- Rh(001) on PbWO4(101) (scheelite structure): r²SCAN+rVV10 (remark: this method failed a lab check: a work of adhesion's change between two substrates) ideal work of separation 1.02 J m-2, work of adhesion (capped at twice the metal surface energy) 1.02 J m-2, wetting angle 132 °
- cubic CuBr (110)/cubic CdS (110) junction: HSE06 (remark: not checked against measurements) E_v(CuBr) - E_v(CdS) 1.10 eV, E_c(CuBr) - E_c(CdS) 1.17 eV
- Ag(001) on CaTiO3(001) (orthorhombic perovskite structure): r²SCAN+rVV10 (remark: this method failed a lab check: a work of adhesion's change between two substrates) ideal work of separation 0.74 J m-2, work of adhesion (capped at twice the metal surface energy) 0.74 J m-2, wetting angle 116 °
- cubic InSb (110)/rhombohedral NaHoS2 (10-14) junction: r²SCAN+rVV10 with HSE06 band edges (remark: 4f levels left out) E_v(InSb) - E_v(NaHoS2) 1.50 eV, E_c(InSb) - E_c(NaHoS2) -1.52 eV
- B3 BeTe (110)/rhombohedral BiFeO3 (11-20) stack: r²SCAN+rVV10 ideal work of separation 1.64 J m-2, shortest distance across the interface 1.52 Å, interface dipole (ID) 0.45 eV
- tetragonal BaTe3 (001)/chalcopyrite CaGeN2 (001) junction: r²SCAN+rVV10 with HSE06 band edges E_v(BaTe3) - E_v(CaGeN2) 0.09 eV, E_c(BaTe3) - E_c(CaGeN2) -2.54 eV
- P63/mmc InSe(0001) on P4/nmm LiOH(001): r²SCAN+rVV10 ideal work of separation 0.20 J m-2, shortest distance across the interface 2.73 Å, interface dipole (ID) 0.33 eV
- tetragonal Hf3Te2 (001)/monoclinic HfTe3 (001) stack: r²SCAN+rVV10 ideal work of separation 0.34 J m-2, shortest distance across the interface 3.76 Å, ΔΦ (Hf3Te2 relative to HfTe3) -0.82 eV